DFT results

Calculations on Al on Ga's site next to Li on Ga's site in beta-Ga2O3 (C2/m) (charge -2, on the Ga site with 6 O at 1.94 to 2.07 Å) with DFT-r2SCAN (remark: such values missed their lab check) yield an initial-state O 1s core-level binding energy shift relative to the pristine crystal for an atom 3.2 Å from the defect center of -0.82 eV, an O 1s binding energy shift from the defect-free crystal in the initial-state approximation, for one atom 3.4 Å from the defect centre (lower value of 2 site types at this distance) of -1.65 eV, an initial-state O 1s core-level shift (CLS, binding-energy scale) from pristine bulk for one atom in the shell 3.4 Å from the defect center, higher in value of the shell's 2 site classes of -0.73 eV and an initial-state O 1s core-level binding energy shift relative to the pristine crystal for an atom 3.5 Å from the defect center of -1.39 eV.
Calculations on a hafnium vacancy complexed with a phosphorus-for-silicon substitution (V_Hf–P_Si) in zircon-type HfSiO4 (charge state -3) with DFT-r2SCAN (remark: such values missed their lab check) yield an initial-state contribution to the O 1s XPS binding-energy shift from the pristine crystal, averaged over 2 atoms 1.4 Å from the defect centre of -0.86 eV, an initial-state contribution to the O 1s XPS binding-energy shift from the pristine crystal, averaged over 2 atoms 2.5 Å from the defect centre of -2.21 eV, an initial-state O 1s core-level binding energy shift relative to the pristine crystal, averaged over 2 atoms at 2.8 Å from the defect center (lower value of 2 inequivalent site types at that distance) of -2.09 eV, an O 1s BE(defective) − BE(pristine), initial state only, 2-atom mean for the higher-valued of 2 kinds of site at 2.8 Å from the defect centre of -0.09 eV, an initial-state contribution to the O 1s XPS binding-energy shift from the pristine crystal, averaged over 2 atoms 3.9 Å from the defect centre of -1.95 eV and an initial-state Si 2p core-level binding energy shift relative to the pristine crystal for an atom 4.5 Å from the defect center of -1.45 eV.
With DFT-r2SCAN, we obtain for a zirconium-for-yttrium substitution complexed with an aluminum-for-yttrium substitution (Zr_Y–Al_Y) in cubic Y2O3 (Ia-3) (q = +1, Y sites with Y–O = 2.28 Å (×6) and Y–O = 2.25–2.33 Å (×6), respectively) (remark: such values missed their lab check) an initial-state O 1s core-level binding energy shift relative to the pristine crystal for an atom 3.6 Å from the defect center of 0.44 eV and an initial-state contribution to the O 1s XPS binding-energy shift from the pristine crystal, averaged over 2 atoms 4.0 Å from the defect centre of 0.31 eV.
With DFT-r2SCAN, we obtain for a lead-for-magnesium substitution (Pb_Mg) in MgO (charge state +2) (remark: such values missed their lab check) an initial-state contribution to the O 1s XPS binding-energy shift from the pristine crystal, averaged over 6 atoms 2.1 Å from the defect centre of 2.04 eV.